{"compound": "La₃Al₁₅Ti₅O₃₇", "space_group": "Cc, #9", "method": "MACE-MPA-0 (machine-learned potential)", "formation energy [eV/atom]": -3.15}
{"compound": "Al₅Sb₃As₂", "space_group": "C2, #5", "method": "r2SCAN", "formation energy [eV/atom]": -0.39}
{"compound": "Cu₂CaGeSe₄", "space_group": "I4̄2m, #121", "method": "LDA", "remark": "doubtful: it includes the strain energy of another functional's geometry", "formation energy [eV/atom]": -0.59}
{"compound": "LiN₃", "space_group": "R3̄m, #166", "method": "MACE-MPA-0 (machine-learned potential)", "formation energy [eV/atom]": -0.23, "measured": "LiN3 (C2/m): formation enthalpy 10.8 kJ/mol (298 K)"}
{"compound": "BaTiSn₂O₆", "space_group": "P4mm, #99", "method": "HSE06", "remark": "doubtful: it includes the strain energy of another functional's geometry", "formation energy [eV/atom]": -2.27}
{"compound": "Lu6In2N", "space_group": "Fm-3m", "method": "PBEsol", "formation energy [eV/atom]": -0.67}
{"compound": "MgCdGe₂P₃As", "space_group": "P1, #1", "method": "PBEsol", "formation energy [eV/atom]": -0.18}
{"compound": "Zr₄NO", "space_group": "I4₁md, #109", "method": "HSE06", "remark": "doubtful: it includes the strain energy of another functional's geometry", "formation energy [eV/atom]": -1.64}
{"compound": "ScSiGe", "space_group": "Cmcm", "method": "PBEsol", "formation energy [eV/atom]": -0.52}
{"compound": "HfTi₃Bi₂P₂", "space_group": "P3m1, #156", "method": "LDA", "formation energy [eV/atom]": -0.89}
{"compound": "MgAl2Se4", "space_group": "Ima2", "system": "Ima2 order", "method": "PBEsol", "formation energy [eV/atom]": -0.91}
{"compound": "Li₅AgSe₄", "space_group": "C2/m, #12", "method": "TM", "remark": "doubtful: it includes the strain energy of another functional's geometry", "formation energy [eV/atom]": -0.82}
{"compound": "La₂As₄O₈BrCl", "space_group": "I4/mmm, #139", "method": "r2SCAN", "formation energy [eV/atom]": -1.78}
{"compound": "Mo₃Ir₂", "space_group": "P4/mmm, #123", "method": "SOGGA11", "formation energy [eV/atom]": -0.21}
{"compound": "Li3Ba2SrAsSb2", "space_group": "Amm2", "method": "PBEsol", "formation energy [eV/atom]": -0.92}
{"compound": "RhC₆N₆H₃", "space_group": "P3̄1m, #162", "method": "revTPSS", "remark": "doubtful: it includes the strain energy of another functional's geometry", "formation energy [eV/atom]": 0.31}
{"compound": "Ta3NbSn2O12", "space_group": "P1", "method": "PBEsol", "formation energy [eV/atom]": -2.54}
{"compound": "Y4CdAuZn2", "space_group": "Pmm2", "method": "BLYP", "remark": "doubtful: it includes the strain energy of another functional's geometry", "formation energy [eV/atom]": -0.52}
{"compound": "Sr₂CoO₃H", "space_group": "Immm, #71", "method": "PBEsol", "formation energy [eV/atom]": -1.92}
{"compound": "PbCdSe₂", "space_group": "I4̄2d, #122", "method": "SOGGA", "formation energy [eV/atom]": -0.34}
{"compound": "Ag₂ZnAlTe₄", "space_group": "Aem2, #39", "method": "r2SCAN", "formation energy [eV/atom]": -0.32}
{"compound": "LiFe₃C", "space_group": "Pm3̄m, #221", "method": "AM05", "remark": "doubtful: it includes the strain energy of another functional's geometry", "formation energy [eV/atom]": 0.10}
{"compound": "TiOsFeAl", "space_group": "F4̄3m, #216", "method": "PET-OMat-S (machine-learned potential)", "formation energy [eV/atom]": -0.52}
{"compound": "SrCaO2", "space_group": "P-3m1", "system": "P-3m1 order with 12% unlike pairs", "method": "PBEsol", "formation energy [eV/atom]": -2.80}